Task: estimate the PBEsol result for RbSnBr₃ (Pm3̄m).
Answer: formation energy from the elements -1.30 eV atom⁻¹

Q: What does PET-OMat-S (machine-learned potential) give for KLaSn₂S₆ (P4/mmm)?
A: The formation energy from the elements is -0.83 eV atom⁻¹.